First-principles data

## GaAlCu2S4 (space group #82), -2% (001) biaxial strain
LDA results
conduction-band effective mass: 0.16 m_0

## Pd2Te2SeS (space group #156), 50% unlike-species pairs, P3m1 ordering
PBE+D3(BJ) results
calculated E_gap: 0.00 eV

## Fe4S2TeSe (space group #187)
MACE-MPA-0 (machine-learned potential) results
formation energy from the elements: -0.05 eV per atom

## CdTeMoO6, 2D sheet, in-plane strain: +1.5%, biaxial
LDA results
average distance from each atom to its closest neighbor: 1.844 Å
out-of-plane distance between the outermost atoms: 7.532 Å
shortest Mo–neighbor distance in the first coordination shell: 1.684 Å
longest Mo–neighbour distance in the first coordination sphere: 1.853 Å